DFT results

an O vacancy occupied by two H in amorphous In-Zn oxide with In:Zn = 2:1 (8 electron-trapping sites sampled, Fermi level at the CBM) was studied in HISS (remark: a learned potential made the glass; not checked against measurements), where its proportion of sites with a stable charge of +2 equals 100 %. the splitting of an adsorbed CCHCHC molecule into 2 CHC adspecies on Ru(10-11) was studied in rev-vdW-DF2 (remark: this method missed its lab check), where its activation barrier relative to the adsorbed reactant equals 1.47 eV. Within r²SCAN-D4//ωB97X-D3(BJ), Cu⁺ formation with allyl radical loss by electron impact in the gas phase (e + Cu(C3H5) → Cu⁺ + C3H5 + 2e) (remark: not checked against measurements) is found to have a thermodynamic threshold energy at 0 K of 10.07 eV. the reactant complex of the gas-phase reaction HfCp2Cl2 + Si(OH)2(OSiH3)2 → Hf(OSi(OH)(OSiH3)2)CpCl2 + CpH (singlet; second reactant: a molecular model of a geminal silanol; surface modeled: silica) was studied in ωB97X-D3(BJ), where its r(H–C) for the bond made in the reaction equals 2.99 Å and its Mayer bond order of the H–C bond formed in the reaction equals 0.00. The reaction O-Si(OEt)3* + H → O-Si(OEt)2(OCHMe)* + H2 (hydrogen abstraction by a radical; following O-H* + Si(OEt)4 → O-Si(OEt)3* + EtOH; the grafted Si is bonded to one O of the surface) on (101) face of α-cristobalite (SiO2) bearing 4.9 single silanols (≡Si–OH) per square nanometre (slab area 1.63 nm² per cell) was studied in HSE06-D3(BJ)//r²SCAN+rVV10 with a CCSD(T) cluster correction (remark: not checked against measurements), where its barrier height ΔE‡ referenced to the adsorbed reactant state equals 0.35 eV, its TS energy relative to isolated reactants equals 0.41 eV, its back-reaction barrier from the surface-bound products equals 0.64 eV and its overall energy barrier including desorption (largest rise from any state to a subsequent one) equals 0.41 eV. Within rev-vdW-DF2, Al(CH3CH(CH2)CH3)3 adspecies on the (111) surface of Al/Sc-terminated Al3Sc (remark: this method missed its lab check on binding energies) is found to have a harmonic ΔG_ads at 200 °C, 10 Pa of -0.11 eV, a harmonic ΔG_ads at 300 °C, 10 Pa of 0.20 eV and a harmonic ΔG_ads at 400 °C, 10 Pa of 0.50 eV. adsorbed Ta(C2H5)(CH3)3Cl on Al-terminated Al3Ta(110) was studied in optB88-vdW//rev-vdW-DF2 (remark: the same calculation in rev-vdW-DF2 missed its lab check), where its formation energy (reference phases: Ta(s), CH4(g), HCl(g), H2(g)) equals 1.83 eV. Solute Hf atoms in Al3Ti (I4/mmm, No. 139) (rich limits from the elemental reference phases or the onset of spontaneous vacancy formation, neglecting secondary compound phases) was studied in r2SCAN meta-GGA (remark: this method missed its lab check; this route is in doubt), where its activation energy for Al-vacancy-mediated diffusion at equilibrium under Ti-rich conditions, referenced to the most stable site equals 3.13 eV and its Al-rich equilibrium activation enthalpy of diffusion via V_Al, with its most stable site as the zero of energy equals 5.86 eV. Within HSE06 hybrid DFT, V_Si near the SiO2/Si(001) interface, model 3 (d = 4.8 Å into Si from interface 2, 4 bonded Si neighbours) (remark: one site in one model; one charge is only metastable; a nearby site is lower; a lower state of another sort isn't counted; not converged with the cell's size; this method missed its lab check) is found to have a vertical (Franck–Condon) transition level from charge state +2 to +1, above EV of Si of -0.07 eV, a reorganization energy in the final charge state, q = +2 → +1 of 0.14 eV and a mass-weighted displacement ΔQ between charge states +2 and +1 of 2.0 amu^½ Å. An O atom (bonded to 3 In and 1 Zn at 1.97 to 2.32 Å) in a-InGaZnO4 obtained at a quenching rate of 270 K ps⁻¹ (quenched structure 4, no defects) was studied in LAK on r²SCAN geometries (remark: such values missed their lab check; a learned potential made the glass), where its nuclear quadrupole coupling constant C_Q of ¹⁷O equals 2.10 MHz. The etch step HF(g) → F (on 3 Ta) + H (on 3 Ta) (HF breaking its H-F bond) on bare Ta(110) (1.23 nm² cell) was studied in rev-vdW-DF2//r²SCAN+rVV10 (remark: not checked against measurements), where its pre-reaction adsorption energy, negative for a bound state equals -0.30 eV and its E(product) − E(separated reactants) equals -2.82 eV. Interstitial Ti in Si2ON2 (Cmc21) was studied in r²SCAN with HSE06 band edges (remark: a lower state may be missing; less sure for a partly filled d or f shell; the host's gap may be too narrow), where its E(1+/1-) - E_VBM equals 4.71 eV and its E_CBM - E(1+/1-) equals 1.90 eV. the gas-phase dissociative electron attachment e⁻ + SiHMe → SiH⁻ + CH3 was studied in CCSD(T)//ωB97X-D3(BJ) (remark: not checked against measurements), where its thermodynamic threshold energy at 0 K equals 1.86 eV. Within DFT (PBEsol), polar orthorhombic (Pca21) ZrO2 with Sr on 6.25% of the cation sites and compensating vacancies on 3.12% of the O sites ((111) film at 0% biaxial strain, one quasi-random Zr30Sr2O62 cell, single domain, axis 1 the long one and 3 along the polarization as counted from fluorite) (remark: not checked against measurements) is found to have a C11 of 327 GPa, a C22 of 328 GPa, a C33 of 332 GPa, a C23 of 113 GPa, a C13 of 108 GPa and a C12 of 133 GPa. A Si-on-C antisite defect adjacent to Si-site vanadium in 4H-SiC (4H polytype, charge +2, Cs symmetry, atom: the defect's Si, with 3 C and 1 V as neighbours) was studied in r2SCAN meta-GGA, where its ωE (stiffest axis, all other atoms clamped) equals 675 cm^-1, its middle principal Einstein frequency of the atom with the rest of the lattice held fixed equals 412 cm^-1 and its Einstein wavenumber along the softest principal axis (all other atoms fixed) equals 320 cm^-1. Within DFT (PBEsol), the band of the symmetric Ti-O stretch of O bonded to three Ti (mixed with the motion of the slab's own bonds; the 3rd highest in wavenumber of 3 such; 2 modes per cell) on TiN(111), with a full layer of O in the places of the next N (supercell cross-section 0.9 nm²) (remark: not checked against measurements; an idealized termination; less sure, as it couples to atoms that were held) is found to have an IR intensity per cell from the dynamic dipole normal to the surface of 0.0 km/mol. Within ωB97M-V//ωB97X-D3(BJ), the gas-phase dissociative electron attachment e⁻ + SiFBr2 → SiBr2 + F⁻ (remark: not checked against measurements) is found to have a thermodynamic threshold energy at 0 K of 1.17 eV. Within PBEsol on HSE06 geometries, N-site P in β-Si3N4 (charge +1, spin 1/2, on the N site with 3 Si at a mean 1.73 Å, about C3h symmetry, nucleus: Si with 4 N at 1.73 to 1.76 Å, 3.38 Å from the atom with the most spin, mean of 6 alike) (remark: this charge is never the stable one) is found to have a N↑ − N↓ in the atom's Voronoi cell of 0.002 electrons. Within r²SCAN on PBEsol geometries, germanium atoms randomly occupying silicon lattice sites in CoSi (P2_13, No. 198) (12.0 defects per 100 lattice sites, i.e. 24% of the Si sublattice) is found to have an estimated relative weight of Co states in the Fermi-level PDOS of 96 %, an estimated relative weight of Si states in the Fermi-level PDOS of 2 % and an estimated relative weight of Ge states in the Fermi-level PDOS of 2 %. Within r²SCAN+rVV10, the band of the antisymmetric Si-H stretch of SiH3 bonded to O (2 modes per cell) at the reacting site after the step O-H* + SiH3(NSi2H6) → O-SiH3* + disilazane on hydroxylated α-Al2O3(0001) (15.3 bridging OH/nm²) (supercell cross-section 1.4 nm²) (remark: such values missed their lab check in r2SCAN+rVV10; the product may have lower forms) is found to have an intensity-weighted average harmonic wavenumber of 2176 cm^-1, a Morse-corrected vibrational frequency of 2097 cm^-1 and a harmonic wavenumber ν̃ of the deuterated analogue (D instead of H) of 1569 cm^-1. Within ωB97M-V/SMD//B3LYP-D4, the intermediate in the aqueous cleavage of the Si-H bond of Si(GeH3)(OH)2-H (a cluster model of SiGe) by OH⁻ (3 further explicit waters, etchant at 1 mol/L, associative path; at this point: adduct) is found to have a Si–H(leaving group) Wiberg bond index of 0.81, an intrinsic atomic orbital (IAO) charge on the Si center of 1.39 e and an IAO atomic charge on the departing H atom of -0.24 e. The full screw dislocation in Ge (Fd-3m, No. 227) (Burgers vector 1/2⟨110⟩, line along ⟨110⟩, core structure: glide set, reconstructed with a double period, dipole array with cores 20 Å apart) was studied in dielectric-dependent r²SCAN hybrid on r²SCAN geometries (remark: not checked against measurements; an electronic state is unsure), where its E_core + Eel per unit length of dislocation equals 0.827 eV/Å. Within ωB97M-V without VV10//ωB97X-D3(BJ), gaseous AlH2(NCO) (name: dihydrido(isocyanato)aluminium) is found to have a dipole moment μ of 2.16 D. an ordinary carbon-carbon bond near the boundary between SiO2 and the polar faces of the 4H polytype of SiC (model 4) (1.1 Å into the 4H-SiC from interface 1, the Si face, (0001), of 4H-SiC against SiO2, total charge 0, reaction: C-C + H2 → C-H + H-C) was studied in HSE06 hybrid DFT (remark: one path at one site in one model; not checked against measurements), where its energy barrier from the initial state to the transition state equals 3.42 eV, its back-reaction barrier, Eb,rev equals 3.75 eV and its energy difference between final and initial states, E_f − Ei equals -0.33 eV.